DFT results

ScFeGe (P6̄2m, no. 189) / LDA / atomic volume: 14 A^3/atom
Hf₃W₅N₈ (Pmm2, no. 25) / r2SCAN+SOC / N(E) within ~0.4 eV of EF: 0.247 states/eV per atom
NiZr (Pm-3m) / PET-OMat-S (machine-learned potential) / bulk modulus K: 133 GPa
Y₃TaO₇ (Cmcm, no. 63) / r2SCAN / calculated smallest valence-to-conduction band gap at the same k-point: 4.024 eV
MgCdZnSe3 (P3m1) / PBEsol (remark: doubtful) / static dielectric constant: 10
FeSi (F-43m) / LDA (remark: doubtful) / atomic volume: 16 A^3/atom
Ba2RuTaO6 (P4/mmm), +2.4% biaxial strain in the (001) plane / SevenNet-0 (machine-learned potential) / atomic volume: 14 A^3/atom
MgZnZr₂O₆ (R3, no. 146) / MACE-MPA-0 (machine-learned potential) / atomic volume: 12 A^3/atom
Ta₂NbGe₆ (C222, no. 21) / PBE / N(E) within ~0.2 eV of EF: 0.389 states/eV per atom
RhCo (R3̄m, no. 166), at 4.5 GPa / PBEsol / atomic volume: 12 A^3/atom
Nb₂TiVO₈ (Cm, no. 8), -1.6% (001) biaxial strain / r2SCAN / net spin moment: 0.2 μ_B/atom
NbSi₃C₃Sn (P3m1, no. 156) / LDA / N(E) within ~0.2 eV of EF: 0.459 states/eV per atom